Relaxed structures from a DFT study of interstitial O near the interface of monoclinic HfO2(001) on amorphous SiO2

They can include metastable forms and reference structures, such as a clean host or a free molecule. Learned potentials proposed many of the starting structures, and made any amorphous part.

A periodic cell (Hf50O179Si39, charge +1, net moment 1 μB), relaxed in r2SCAN:
268
Lattice="11.4649 0 0 0.1224 11.5557 0 0 0 26.6217" pbc="T T T"
O 0.516 4.079 0.032
O 10.464 1.841 0.08
O 2.869 8.64 0.074
O 7.92 8.859 0.11
O 3.421 11.312 0.079
O 1.168 6.723 0.2
O 6.092 4.157 0.278
O 2.748 2.287 0.492
O 0.571 9.302 0.493
O 7.43 0.261 0.602
O 9.637 5.282 0.551
O 5.457 7.006 0.729
Hf 5.655 11.41 0.658
Hf 3.546 6.778 0.91
Hf 9.975 9.021 0.957
Hf 0.751 2.235 1.199
Hf 7.708 4.505 1.203
Hf 9.097 0.8 1.379
Hf 4.679 3.189 1.361
Hf 2.381 10.095 1.532
Hf 0.114 5.582 1.57
O 3.572 4.906 1.736
Hf 6.803 8.001 1.663
O 1.16 0.312 1.76
O 8.27 2.703 1.783
O 5.817 9.733 1.87
O 10.613 7.36 1.99
O 5.442 1.453 2.348
O 7.724 6.17 2.444
O 10.1 10.7 2.382
O 0.887 3.771 2.529
O 3.262 8.351 2.552
O 10.783 1.754 2.724
O 8.591 8.678 2.707
O 6.262 4.035 2.8
O 1.637 6.272 2.834
O 3.821 10.969 2.772
O 3.51 2.856 3.215
O 10.313 5.126 3.236
O 8.112 0.571 3.268
O 1.218 9.737 3.26
O 5.862 7.587 3.481
Hf 0.185 0.005 3.63
Hf 7.11 2.305 3.658
Hf 2.594 4.624 3.681
Hf 9.47 6.975 3.686
Hf 4.804 9.353 3.728
Hf 3.943 1.058 4.008
Hf 10.83 3.359 4.134
Hf 6.29 5.694 4.147
Hf 1.745 7.937 4.111
Hf 8.638 10.312 4.072
O 1.904 0.795 4.396
O 6.624 10.042 4.44
O 8.824 3.047 4.49
O 4.293 5.399 4.464
O 11.198 7.569 4.553
O 5.834 1.322 5.021
O 10.517 10.554 5.031
O 1.28 3.641 5.094
O 8.192 5.934 5.101
O 3.619 8.252 5.147
O 11.117 1.474 5.327
O 8.914 8.395 5.348
O 4.341 10.728 5.34
O 6.565 3.788 5.371
O 2.037 6.08 5.422
O 3.562 2.051 5.892
O 1.335 8.979 5.916
O 8.251 11.309 5.916
O 10.471 4.384 5.958
O 5.928 6.597 6.039
Hf 1.561 1.742 6.266
Hf 8.449 4.065 6.32
Hf 10.817 8.639 6.309
Hf 6.25 10.972 6.274
Hf 3.904 6.359 6.363
Hf 9.872 0.435 6.685
Hf 5.282 2.754 6.694
Hf 3.079 9.657 6.724
Hf 0.753 5.056 6.764
Hf 7.672 7.356 6.756
O 2.1 11.45 7.029
O 8.937 2.252 7.126
O 4.324 4.534 7.132
O 6.687 9.134 7.09
O 11.298 6.861 7.213
O 6.18 1.059 7.649
O 10.849 10.298 7.628
O 1.62 3.355 7.713
O 8.546 5.66 7.755
O 3.972 7.961 7.754
O 0.061 1.31 7.947
O 4.752 10.526 7.924
O 6.973 3.635 7.985
O 9.329 8.211 7.99
O 2.412 5.919 8.059
O 8.796 0.108 8.516
O 4.236 2.43 8.531
O 1.984 9.306 8.517
O 11.119 4.71 8.627
O 6.629 7.037 8.662
Hf 7.874 1.891 8.89
Hf 5.633 8.811 8.92
Hf 1.058 11.126 8.855
Hf 3.273 4.199 8.966
Hf 10.22 6.522 8.995
Hf 4.683 0.601 9.269
Hf 9.361 9.858 9.312
Hf 0.113 2.894 9.373
Hf 7.038 5.21 9.399
Hf 2.458 7.56 9.434
O 2.68 0.257 9.654
O 7.378 9.506 9.727
O 5.035 4.894 9.845
O 9.584 2.489 9.882
O 0.489 7.106 9.926
O 6.575 0.837 10.246
O 11.237 10.124 10.184
O 1.957 3.206 10.328
O 8.915 5.45 10.407
O 4.38 7.727 10.377
O 0.429 0.997 10.529
O 7.295 3.32 10.545
O 5.123 10.22 10.504
O 9.647 7.957 10.639
O 2.767 5.579 10.688
O 4.299 1.618 11.06
O 2.08 8.798 11.142
O 8.952 10.935 11.13
O 11.201 3.848 11.325
O 6.649 6.148 11.447
Hf 2.294 1.196 11.512
Hf 9.153 3.649 11.616
Hf 4.656 5.906 11.624
Hf 7.051 10.425 11.597
Hf 0.113 8.259 11.706
Hf 6.11 2.174 11.791
Hf 10.735 11.539 11.816
Hf 3.842 9.454 11.893
Hf 8.435 7.046 12.039
Hf 1.514 4.584 12.061
O 3.013 11.129 12.336
O 7.506 8.707 12.404
O 5 3.847 12.503
O 1.388 6.834 12.663
O 11.017 9.848 12.694
O 9.634 1.665 12.789
O 2.549 2.865 12.809
O 7.207 0.637 12.866
O 3.98 7.702 13.001
O 0.699 0.662 13.123
O 7.6 3.042 13.053
O 9.056 5.112 13.057
O 10.34 7.175 13.092
O 5.453 10.475 13.073
O 3.261 5.388 13.298
Si 3.989 3.065 13.542
O 4.784 1.565 13.594
Si 8.242 1.669 13.642
O 11.447 5.003 13.552
Si 2.701 6.885 13.621
Si 5.037 0.014 14.234
O 0.913 4.372 14.241
Si 9.888 5.969 14.196
O 1.593 9.809 14.268
Si 0.852 11.295 14.445
O 8.526 6.862 14.681
O 10.803 11.056 15.031
O 3.828 3.447 15.06
O 2.297 7.405 15.103
O 3.932 10.996 15.069
O 8.204 1.649 15.263
O 6.15 0.207 15.376
Si 1.601 8.803 15.559
O 1.55 0.422 15.687
O 10.352 5.388 15.663
O 8.957 9.241 15.784
Si 8.407 7.733 16.047
O 11.508 8.667 15.977
Si 10.409 9.881 16.082
Si 6.887 1.359 16.224
Si 2.916 11.124 16.305
O 5.981 2.707 16.391
Si 4.586 3.55 16.476
O 6.881 7.748 16.509
O 4.771 5.135 16.715
O 2.435 9.61 16.7
Si 10.375 5.869 17.228
O 9.255 7.043 17.257
O 10.445 10.524 17.543
O 3.456 0.324 17.553
O 3.544 2.965 17.552
O 0.369 6.472 17.562
O 7.214 0.776 17.692
O 4.642 7.675 17.669
Si 6.137 8.301 17.833
O 6.375 9.888 17.834
Si 4.319 6.098 17.942
O 2.773 5.923 18.293
Si 3.118 1.669 18.405
O 10.11 4.735 18.381
Si 7.079 11.066 18.702
O 1.547 1.656 18.756
Si 1.342 6.375 18.85
Si 10.148 10.653 19.118
O 5.222 5.584 19.176
O 6.71 7.743 19.253
O 8.533 10.679 19.324
O 10.757 0.436 19.633
O 1.446 7.793 19.592
O 4.045 1.691 19.708
Si 10.82 4.434 19.848
O 0.734 5.282 19.871
O 10.826 9.405 19.899
O 6.003 11.336 19.873
Si 0.466 1.492 19.962
O 11.167 2.893 20.107
Si 6.256 6.426 20.079
O 7.531 5.512 20.397
Si 0.81 8.961 20.486
O 1.883 10.186 20.475
Si 4.901 0.757 20.704
O 9.897 4.87 21.103
O 1.294 1.042 21.3
O 5.945 1.692 21.497
O 5.474 6.782 21.461
Si 2.284 11.253 21.646
O 3.895 11.537 21.608
Si 8.405 5.026 21.666
O 5.249 4.16 21.949
O 0.611 8.493 22.028
O 7.785 3.605 22.21
Si 6.285 2.987 22.377
Si 5.035 5.657 22.541
O 8.328 6.186 22.816
O 3.534 5.79 23.059
O 1.781 10.592 23.062
Si 0.779 9.326 23.404
O 6.036 2.465 23.899
O 5.979 5.78 23.852
O 10.803 9.816 23.932
Si 7.35 6.573 24.064
O 10.097 0.693 24.306
O 1.656 4.733 24.335
O 7.053 8.134 24.298
O 11.235 2.971 24.39
Si 3.186 5.171 24.525
O 8.281 10.364 24.465
O 3.501 1.406 24.566
O 1.328 8.366 24.582
O 10.633 5.466 24.755
Si 9.804 10.747 24.775
Si 4.771 2.417 24.879
O 4.079 3.866 24.906
Si 0.296 4.356 25.045
Si 11.066 1.601 25.181
Si 7.254 9.411 25.288
O 8.069 6.001 25.416
O 1.095 1.046 25.655
O 3.448 6.221 25.671
O 5.928 10.215 25.694
Si 9.645 6.193 25.8
Si 2.728 1.076 25.957
O 10.102 7.706 25.998
Si 1.369 8.204 26.181
O 5.178 1.821 26.354
O 9.96 10.759 26.397

A periodic cell (Hf50O179Si39), relaxed in r2SCAN:
268
Lattice="11.4649 0 0 0.1224 11.5557 0 0 0 26.6217" pbc="T T T"
O 0.531 4.077 0.027
O 10.478 1.832 0.071
O 2.88 8.642 0.063
O 7.937 8.861 0.119
O 3.441 11.313 0.072
O 1.186 6.718 0.199
O 6.107 4.163 0.276
O 2.764 2.289 0.492
O 9.647 5.276 0.549
O 0.583 9.294 0.49
O 7.445 0.257 0.61
O 5.475 7.01 0.733
Hf 5.666 11.413 0.669
Hf 3.562 6.782 0.902
Hf 9.989 9.019 0.962
Hf 0.763 2.233 1.196
Hf 7.721 4.505 1.207
Hf 9.112 0.8 1.383
Hf 4.694 3.194 1.362
Hf 2.394 10.096 1.526
Hf 0.126 5.582 1.571
O 1.171 0.311 1.75
O 3.583 4.91 1.724
Hf 6.822 7.999 1.675
O 8.284 2.702 1.78
O 5.836 9.732 1.868
O 10.622 7.357 1.99
O 5.457 1.454 2.342
O 7.739 6.169 2.448
O 10.114 10.698 2.376
O 0.899 3.771 2.524
O 3.277 8.353 2.542
O 10.797 1.754 2.718
O 8.607 8.677 2.729
O 6.276 4.035 2.798
O 1.647 6.275 2.828
O 3.84 10.973 2.752
O 3.529 2.864 3.211
O 10.332 5.132 3.241
O 8.139 0.575 3.281
O 1.235 9.743 3.254
O 5.882 7.593 3.49
Hf 0.195 0.006 3.631
Hf 7.129 2.31 3.665
Hf 2.604 4.629 3.681
Hf 9.489 6.979 3.707
Hf 4.819 9.359 3.727
Hf 3.961 1.06 4.003
Hf 10.844 3.362 4.138
Hf 1.756 7.94 4.111
Hf 8.655 10.315 4.092
Hf 6.311 5.695 4.157
O 1.917 0.8 4.382
O 6.638 10.06 4.43
O 8.84 3.053 4.485
O 4.307 5.408 4.451
O 11.211 7.584 4.554
O 5.851 1.326 5.015
O 10.533 10.571 5.029
O 1.297 3.649 5.088
O 8.212 5.941 5.105
O 3.631 8.261 5.139
O 11.132 1.485 5.323
O 4.349 10.741 5.317
O 6.586 3.791 5.362
O 2.045 6.088 5.408
O 8.94 8.399 5.393
O 3.577 2.051 5.88
O 1.343 8.979 5.909
O 10.486 4.372 5.96
O 5.95 6.576 6.049
O 8.266 11.291 5.951
Hf 1.579 1.741 6.258
Hf 8.463 4.066 6.338
Hf 10.839 8.63 6.344
Hf 6.253 10.962 6.279
Hf 3.915 6.366 6.352
Hf 9.883 0.464 6.696
Hf 5.297 2.76 6.686
Hf 3.084 9.678 6.723
Hf 0.758 5.071 6.77
Hf 7.688 7.344 6.791
O 6.655 9.1 7.031
O 2.1 11.457 7.016
O 8.924 2.259 7.132
O 4.348 4.541 7.113
O 11.272 6.84 7.201
O 6.209 1.067 7.642
O 10.84 10.31 7.628
O 1.656 3.357 7.705
O 3.982 7.966 7.74
O 8.559 5.64 7.767
O 0.094 1.321 7.935
O 4.756 10.546 7.895
O 6.955 3.641 7.982
O 2.442 5.919 8.025
O 9.347 8.186 8.094
O 4.261 2.449 8.513
O 2 9.327 8.487
O 8.865 0.175 8.566
O 11.149 4.693 8.636
O 6.657 7.049 8.689
Hf 7.785 1.879 8.911
Hf 5.636 8.815 8.91
Hf 1.053 11.128 8.879
Hf 3.33 4.229 8.964
Hf 10.236 6.504 9.08
Hf 4.66 0.619 9.289
Hf 9.341 9.907 9.314
Hf 0.284 2.889 9.351
Hf 7.034 5.193 9.426
Hf 2.525 7.569 9.409
O 2.662 0.291 9.638
O 7.35 9.63 9.558
O 9.644 2.583 9.736
O 0.54 7.158 9.816
O 5.033 4.927 9.861
O 6.553 0.857 10.219
O 11.254 10.084 10.19
O 2.05 3.194 10.31
O 8.893 5.428 10.395
O 4.448 7.723 10.377
O 7.301 3.345 10.533
O 5.088 10.246 10.463
O 0.404 1 10.55
O 2.753 5.639 10.673
O 9.332 1.776 10.939
O 9.768 7.76 10.927
O 2.155 8.836 11.048
O 4.295 1.633 11.063
O 8.933 10.713 11.158
O 11.232 3.864 11.262
Hf 2.279 1.176 11.54
Hf 6.972 10.434 11.527
Hf 9.183 3.78 11.622
O 6.66 6.001 11.583
Hf 0.221 8.417 11.556
Hf 4.62 5.921 11.684
Hf 6.117 2.188 11.862
Hf 3.918 9.451 11.94
Hf 10.613 11.522 11.977
Hf 1.52 4.551 12.063
O 7.263 8.606 12.116
Hf 8.309 7.014 12.283
O 3.031 11.114 12.315
O 4.967 3.895 12.565
O 1.183 7 12.73
O 6.643 0.503 12.791
O 2.511 2.864 12.825
O 10.985 9.76 12.766
O 3.874 7.636 12.943
O 7.798 2.893 13.035
O 9.561 5.267 13.041
O 0.703 0.645 13.123
O 5.431 10.206 13.132
O 3.114 5.409 13.263
O 9.271 0.679 13.379
O 4.771 1.643 13.623
Si 3.95 3.067 13.581
Si 2.555 6.902 13.615
O 0.584 4.711 13.805
O 10.12 2.99 13.861
Si 5.409 0.063 14.054
Si 8.796 2.037 14.058
Si 10.524 4.539 14.198
O 8.433 7.22 14.266
O 1.703 9.838 14.27
Si 1.017 11.343 14.483
O 3.718 3.51 15.078
O 2.356 7.434 15.128
O 4.308 11.129 15.056
O 6.471 0.326 15.278
O 11.069 11.109 15.251
O 1.863 0.525 15.562
O 8.275 2.073 15.592
Si 1.784 8.883 15.6
O 9.194 9.237 15.733
O 10.282 4.789 15.763
Si 8.513 7.761 15.771
O 0.289 8.752 16.195
Si 10.583 9.894 16.198
Si 3.229 11.224 16.2
Si 6.904 1.492 16.284
O 5.844 2.729 16.429
O 7.043 7.82 16.433
Si 4.477 3.598 16.491
O 2.732 9.714 16.62
O 4.702 5.182 16.702
O 9.343 6.865 16.863
Si 10.366 5.655 17.129
O 0.384 6.246 17.406
O 3.61 0.432 17.53
O 3.437 3.067 17.605
O 4.77 7.715 17.597
O 10.404 10.485 17.671
O 7.129 0.874 17.765
Si 6.277 8.316 17.756
O 6.454 9.91 17.819
Si 4.336 6.183 17.918
O 2.791 6.132 18.323
Si 3.116 1.703 18.402
O 10.045 4.74 18.454
O 1.543 1.567 18.742
Si 1.276 6.413 18.747
Si 7.032 11.126 18.715
O 5.231 5.628 19.148
O 6.813 7.722 19.191
Si 10.073 10.732 19.214
O 1.165 7.879 19.406
O 8.466 10.799 19.412
O 10.689 0.536 19.659
O 3.998 1.751 19.745
O 0.726 5.36 19.846
Si 10.837 4.471 19.872
O 5.907 11.327 19.857
Si 0.471 1.507 19.962
Si 6.299 6.44 20.037
O 11.274 2.954 20.13
O 10.706 9.533 20.103
O 7.549 5.498 20.387
Si 0.717 8.98 20.479
O 1.846 10.159 20.465
Si 4.852 0.775 20.7
O 9.922 4.866 21.149
O 1.271 1.022 21.306
O 5.516 6.794 21.431
O 5.922 1.684 21.499
Si 2.256 11.229 21.631
O 3.86 11.534 21.605
Si 8.413 5.02 21.664
O 5.261 4.171 21.934
O 0.638 8.431 22.012
O 7.788 3.597 22.201
Si 6.284 2.986 22.362
Si 5.055 5.676 22.51
O 8.331 6.185 22.811
O 3.554 5.804 23.039
O 1.765 10.559 23.049
Si 0.777 9.283 23.383
O 5.983 5.798 23.837
O 6.046 2.475 23.892
O 10.797 9.777 23.909
Si 7.359 6.576 24.06
O 10.136 0.672 24.295
O 1.672 4.746 24.329
O 7.071 8.138 24.307
O 11.26 2.965 24.387
Si 3.206 5.186 24.507
O 8.294 10.369 24.469
O 3.515 1.414 24.564
O 1.328 8.342 24.577
O 10.644 5.458 24.754
Si 9.826 10.729 24.765
Si 4.784 2.427 24.875
O 4.091 3.876 24.895
Si 0.316 4.354 25.04
Si 11.088 1.592 25.175
Si 7.27 9.415 25.297
O 8.08 5.996 25.409
O 1.115 1.044 25.654
O 3.469 6.233 25.656
O 5.944 10.218 25.701
Si 9.655 6.187 25.797
Si 2.747 1.08 25.956
O 10.112 7.698 26
Si 1.381 8.198 26.176
O 5.193 1.829 26.35
O 9.983 10.746 26.386

A periodic cell (Hf50O179Si39, charge -1, net moment 1 μB), relaxed in r2SCAN:
268
Lattice="11.4649 0 0 0.1224 11.5557 0 0 0 26.6217" pbc="T T T"
O 10.5 1.858 0.118
O 0.531 4.105 0.071
O 2.894 8.669 0.131
O 7.944 8.843 0.113
O 3.461 11.348 0.097
O 1.183 6.757 0.235
O 6.186 4.188 0.305
O 2.794 2.326 0.519
O 9.649 5.335 0.522
O 0.599 9.344 0.549
O 7.466 0.269 0.64
Hf 5.693 11.425 0.701
O 5.46 7.036 0.791
Hf 3.548 6.806 1.006
Hf 10.004 9.045 1
Hf 0.792 2.265 1.236
Hf 7.782 4.52 1.259
Hf 9.138 0.812 1.424
Hf 4.757 3.218 1.392
Hf 0.147 5.612 1.604
Hf 2.431 10.136 1.58
Hf 6.837 8.013 1.697
O 1.214 0.349 1.784
O 8.327 2.712 1.81
O 3.639 4.915 1.763
O 5.876 9.758 1.901
O 10.647 7.386 2.011
O 5.499 1.476 2.365
O 10.154 10.72 2.419
O 7.771 6.199 2.473
O 0.938 3.805 2.554
O 3.319 8.393 2.599
O 10.833 1.782 2.744
O 8.633 8.706 2.736
O 6.317 4.054 2.828
O 1.719 6.311 2.817
O 3.89 11.006 2.786
O 3.579 2.889 3.24
O 10.353 5.159 3.239
O 8.172 0.598 3.31
O 1.277 9.781 3.293
O 5.92 7.623 3.52
Hf 0.239 0.046 3.673
Hf 7.173 2.338 3.705
Hf 2.657 4.655 3.712
Hf 9.525 7.016 3.733
Hf 4.87 9.394 3.775
Hf 4.007 1.093 4.048
Hf 8.696 10.338 4.126
Hf 10.89 3.392 4.166
Hf 6.35 5.725 4.191
Hf 1.811 7.973 4.157
O 1.968 0.83 4.413
O 8.882 3.105 4.485
O 4.355 5.435 4.481
O 6.685 10.078 4.468
O 11.262 7.606 4.57
O 5.903 1.357 5.046
O 1.348 3.686 5.103
O 8.256 5.976 5.119
O 10.586 10.599 5.065
O 3.69 8.298 5.184
O 11.18 1.518 5.33
O 6.632 3.827 5.39
O 2.108 6.138 5.411
O 8.988 8.434 5.388
O 4.407 10.776 5.363
O 3.631 2.093 5.912
O 1.403 9.027 5.932
O 10.531 4.429 5.953
O 8.317 11.312 5.96
O 5.997 6.63 6.066
Hf 1.623 1.784 6.295
Hf 6.313 11.005 6.325
Hf 8.512 4.106 6.356
Hf 3.966 6.409 6.4
Hf 10.889 8.683 6.363
Hf 9.942 0.468 6.732
Hf 5.354 2.79 6.736
Hf 0.809 5.129 6.783
Hf 7.742 7.39 6.811
Hf 3.145 9.705 6.778
O 8.952 2.256 7.069
O 4.408 4.577 7.142
O 6.752 9.167 7.108
O 2.184 11.502 7.052
O 11.378 6.935 7.232
O 6.252 1.091 7.672
O 1.695 3.411 7.707
O 10.931 10.324 7.673
O 8.614 5.699 7.761
O 4.051 8.004 7.787
O 0.139 1.355 7.916
O 7.049 3.679 7.998
O 2.491 5.971 8.04
O 4.828 10.568 7.953
O 9.399 8.244 8.062
O 2.055 9.358 8.532
O 8.91 0.159 8.563
O 4.319 2.473 8.554
O 11.206 4.806 8.557
O 6.698 7.082 8.685
Hf 7.955 1.942 8.908
Hf 1.125 11.184 8.9
Hf 3.369 4.259 8.988
Hf 5.72 8.863 8.966
Hf 10.309 6.592 9.096
Hf 4.756 0.649 9.332
Hf 0.227 2.993 9.346
Hf 7.145 5.262 9.439
Hf 9.455 9.886 9.413
Hf 2.547 7.609 9.482
O 2.765 0.281 9.687
O 9.668 2.667 9.698
O 7.457 9.573 9.734
O 5.138 4.918 9.874
O 0.587 7.191 9.957
O 6.673 0.897 10.272
O 2.088 3.224 10.305
O 11.333 10.198 10.262
O 8.982 5.561 10.384
O 4.499 7.772 10.414
O 0.515 1.092 10.472
O 5.204 10.267 10.535
O 7.372 3.375 10.569
O 2.881 5.662 10.629
O 9.792 8.035 10.788
O 4.401 1.647 11.111
O 11.319 4.19 11.081
O 2.186 8.868 11.138
O 9.017 10.999 11.168
O 6.755 6.149 11.525
Hf 2.345 1.199 11.567
Hf 9.287 3.739 11.554
Hf 4.765 5.938 11.647
Hf 7.11 10.481 11.632
Hf 10.649 0.185 11.844
Hf 6.227 2.216 11.845
Hf 0.211 8.35 11.787
Hf 3.948 9.454 11.945
Hf 1.6 4.631 12.009
O 10.392 2.206 12.228
O 3.178 11.155 12.346
Hf 8.473 7.052 12.365
O 7.597 8.788 12.384
O 5.124 3.83 12.596
O 1.527 6.896 12.602
O 2.584 2.902 12.816
O 11.246 10.012 12.836
O 7.111 0.652 12.969
O 7.945 2.89 13
O 4.09 7.67 13.022
O 0.857 0.532 13.051
O 9.385 5.061 13.059
O 5.529 10.425 13.125
O 3.35 5.36 13.235
O 10.542 7.168 13.237
O 9.622 0.768 13.593
Si 4.021 3.065 13.566
O 0.495 4.796 13.627
Si 2.796 6.843 13.608
O 4.761 1.551 13.671
Si 8.247 1.521 13.841
Si 10.64 5.642 13.937
O 1.708 9.474 14.172
Si 0.751 10.898 14.195
O 7.984 6.872 14.32
Si 5.157 11.536 14.254
O 3.954 10.842 15.037
O 3.812 3.5 15.067
O 2.447 7.2 15.147
O 10.885 10.685 15.171
O 1.474 0.16 15.435
O 7.977 1.8 15.423
O 6.068 0.195 15.476
O 10.467 5.423 15.539
Si 1.688 8.586 15.546
O 9.018 8.848 15.694
Si 8.115 7.499 15.778
O 0.153 8.334 15.957
Si 10.444 9.471 16.095
Si 2.825 11.011 16.163
Si 6.716 1.369 16.359
O 6.656 7.839 16.372
O 5.761 2.663 16.619
Si 4.404 3.551 16.55
O 2.432 9.496 16.666
O 4.62 5.12 16.848
O 8.745 6.557 16.978
Si 10.115 5.716 17.088
O 3.284 0.311 17.401
O 3.256 2.974 17.524
O 4.442 7.693 17.621
O 10.342 9.974 17.621
Si 5.955 8.289 17.736
O 7.086 0.748 17.807
O 11.306 6.575 17.779
Si 4.019 6.157 17.937
O 6.168 9.877 17.861
O 9.972 4.452 18.142
O 2.424 6.03 18.055
Si 2.921 1.602 18.297
O 1.362 1.552 18.69
Si 6.939 10.994 18.742
Si 1.034 6.304 18.821
O 6.533 7.663 19.135
Si 10 10.402 19.117
O 4.747 5.721 19.32
O 8.387 10.518 19.314
O 10.615 0.238 19.461
O 3.892 1.588 19.578
Si 10.628 4.237 19.639
O 0.591 5.012 19.693
O 1.224 7.595 19.755
Si 0.258 1.335 19.853
O 10.893 2.701 20.024
Si 6.006 6.434 20.037
O 5.909 11.284 19.959
O 10.639 9.285 20.112
O 7.238 5.424 20.267
O 1.742 10.032 20.5
Si 4.732 0.735 20.649
Si 0.649 8.823 20.599
O 9.683 4.822 20.823
O 1.073 0.913 21.211
O 5.693 1.754 21.445
Si 8.229 4.996 21.472
O 5.429 6.858 21.504
Si 2.125 11.18 21.596
O 3.719 11.523 21.55
O 5.149 4.23 22.007
O 7.666 3.576 22.079
O 0.536 8.398 22.159
Si 6.16 3.004 22.328
Si 5.005 5.739 22.594
O 8.243 6.178 22.614
O 1.686 10.582 23.058
O 3.526 5.888 23.164
Si 0.732 9.309 23.472
O 6.03 2.454 23.857
O 5.999 5.856 23.866
Si 7.404 6.619 23.952
O 10.762 9.8 24.002
O 7.137 8.186 24.235
O 10.139 0.708 24.342
O 11.22 3.007 24.434
O 1.736 4.647 24.394
O 8.274 10.44 24.52
O 3.524 1.458 24.596
Si 3.228 5.192 24.607
O 1.351 8.407 24.651
O 10.755 5.544 24.764
Si 9.803 10.781 24.83
Si 4.813 2.442 24.901
O 4.178 3.916 24.949
Si 0.341 4.372 25.082
Si 11.094 1.628 25.22
O 8.189 6.045 25.25
Si 7.275 9.419 25.302
O 1.132 1.091 25.677
O 5.944 10.203 25.732
O 3.448 6.229 25.765
Si 9.709 6.25 25.772
Si 2.764 1.117 25.991
O 10.157 7.758 26.017
Si 1.393 8.242 26.245
O 5.239 1.849 26.367
O 9.976 10.792 26.446
